* Ba3Te4O11 in P-1: r²SCAN electron effective mass m_e* at 13° to [111] 2.0 m_e, electron effective mass m_e* at 20° to [1−10] 2.2 m_e, electron effective mass m_e* at 11° to [01−1] 7.7 m_e